Calculated properties

[DFT (PBEsol)] Cu5CoTi6 (space group C2/m), (001) face, film thickness 12.6 Å: density of states within about 0.2 eV of the Fermi energy = 1.236 states/eV per atom, spin polarization around the Fermi energy = 0.10 %, largest on-site spin moment = 0.283 Bohr magnetons
[r2SCAN+D3(BJ)] GaIr2LaGe (space group P4/nmm), (100) face, film thickness 8.4 Å: density of states within about 0.2 eV of the Fermi energy = 0.528 states/eV per atom
[DFT (PBEsol)] InZn3, (001) film, approximately 8 Å thick: density of states within about 0.2 eV of the Fermi energy = 0.329 states/eV per atom
[HISS] La3FeAu (space group C2/m), (010) surface, 3.8 Å film: density of states within about 0.2 eV of the Fermi energy = 0.473 states/eV per atom, spin polarization around the Fermi energy = -4.07 %, largest on-site spin moment = 1.550 Bohr magnetons
[BEEF-vdW] Ni2Co2Ru3 (space group Cm), (010) face, film thickness 5.1 Å: density of states within about 0.2 eV of the Fermi energy = 1.566 states/eV per atom, spin polarization around the Fermi energy = -11.16 %, largest on-site spin moment = 1.646 Bohr magnetons
[r2SCAN meta-GGA] BaAg4Zn4 (space group I4/m), (101) surface, 8.1 Å film: density of states within about 0.2 eV of the Fermi energy = 0.385 states/eV per atom
[HSE06 hybrid DFT] AlMn (space group Pm-3m), (110) face, film thickness 10.3 Å: density of states within about 0.2 eV of the Fermi energy = 0.288 states/eV per atom, spin polarization around the Fermi energy = -34.14 %, largest on-site spin moment = 4.161 Bohr magnetons
[r2SCAN meta-GGA] Sn5Se5S (space group C2/m), (100) face, film thickness 6.1 Å: density of states within about 0.2 eV of the Fermi energy = 0.459 states/eV per atom
[r2SCAN meta-GGA] YPt2Cu (space group I4/mmm): density of states within about 0.2 eV of the Fermi energy = 0.300 states/eV per atom, average band velocity magnitude at EF = 7.012 10⁵ m/s
[r2SCAN+rVV10] AlRu2Nb (space group P4/mmm), (110) face, film thickness 4.4 Å: density of states within about 0.2 eV of the Fermi energy = 0.966 states/eV per atom
[DFT-LDA] YLaGe3 (space group Cmcm): density of states within about 0.2 eV of the Fermi energy = 0.546 states/eV per atom
[DFT-LDA] KPtF6 (space group R-3), (11-20) surface, 3.7 Å film: density of states within about 0.2 eV of the Fermi energy = 1.667 states/eV per atom
[DFT-LDA] TaIr5 (space group Cmmm), (010) surface, 17.4 Å film: density of states within about 0.2 eV of the Fermi energy = 0.783 states/eV per atom
[DFT (PBEsol)] CrIr (space group P4/mmm), (110) surface, 16.8 Å film (remark: doubtful: the cells may be in different spin or electronic states, so their differences needn't come from the stated change): density of states within about 0.2 eV of the Fermi energy = 1.216 states/eV per atom
[DFT (PBEsol)] HfScN2 (space group R-3m), (11-20) face, film thickness 7.9 Å: density of states within about 0.2 eV of the Fermi energy = 0.381 states/eV per atom
[r2SCAN meta-GGA] FeMn2V3 (space group P4/mmm), (101) face, film thickness 10.8 Å (remark: doubtful): density of states within about 0.2 eV of the Fermi energy = 0.563 states/eV per atom, spin polarization around the Fermi energy = -9.90 %, largest on-site spin moment = 3.911 Bohr magnetons
[DFT (PBEsol)] Sc3Ir2Cu (space group Cmmm), (100) surface, 9.1 Å film: density of states within about 0.2 eV of the Fermi energy = 0.572 states/eV per atom
[HSE12s+SOC] ordered Ta0.5Nb0.5C (space group R3m): density of states within about 0.2 eV of the Fermi energy = 0.055 states/eV per atom
[r2SCAN meta-GGA] Cu2YbSi2 (space group I4/mmm), (100) face, film thickness 7.8 Å (remark: doubtful): density of states within about 0.2 eV of the Fermi energy = 1.137 states/eV per atom
[HSE06 hybrid DFT] Sc6Zr2Ag, (10-10) film, about 15 Å thick (on the ordered crystal's own axes): density of states within about 0.2 eV of the Fermi energy = 1.089 states/eV per atom
[HSE06 hybrid DFT] RhMnHf2, (110) film, roughly 9 Å in thickness, outermost Mn sites occupied by Ir: density of states within about 0.2 eV of the Fermi energy = 0.334 states/eV per atom
[DFT (PBEsol)] SnCuAg2Te4 (space group I-42m), (100) face, film thickness 12.2 Å: density of states within about 0.2 eV of the Fermi energy = 0.427 states/eV per atom
[DFT (PBEsol)] CoVGe (space group Pnma), (100) face, film thickness 8.9 Å: density of states within about 0.2 eV of the Fermi energy = 0.648 states/eV per atom
[DFT (PBEsol)] AgPd2Sc2 (space group P4/mbm), (100) face, film thickness 11.0 Å (remark: doubtful): density of states within about 0.2 eV of the Fermi energy = 0.711 states/eV per atom
[DFT (PBEsol)] Nb5Ta6 (space group C2/m), (100) face, film thickness 11.7 Å: density of states within about 0.2 eV of the Fermi energy = 1.272 states/eV per atom
[DFT (PBEsol)] orthogersdorffite (NiAsS), (100) face, film thickness 5.6 Å: density of states within about 0.2 eV of the Fermi energy = 0.533 states/eV per atom
[HISS] BiSnAg (space group I4mm): density of states within about 0.2 eV of the Fermi energy = 0.339 states/eV per atom
[r2SCAN meta-GGA] TaZrSi, (001) film, thickness t ≈ 7 Å (ordered-cell indices), Nb substitution at the outermost Zr sites: density of states within about 0.2 eV of the Fermi energy = 0.467 states/eV per atom
[r2SCAN+SOC] Ru2Rh (space group P-3m1), (10-11) surface, 9.2 Å film: density of states within about 0.2 eV of the Fermi energy = 1.337 states/eV per atom
[DFT (PBEsol)] La2PdGa (space group P4/mmm), (110) surface, 5.1 Å film: density of states within about 0.2 eV of the Fermi energy = 1.210 states/eV per atom
[r2SCAN+SOC] Ti5Sb (space group Cmmm), (100) face, film thickness 12.0 Å: density of states within about 0.2 eV of the Fermi energy = 1.162 states/eV per atom
[r2SCAN+rVV10] Z phase (CrNbN), (101) face, film thickness 8.3 Å: density of states within about 0.2 eV of the Fermi energy = 0.630 states/eV per atom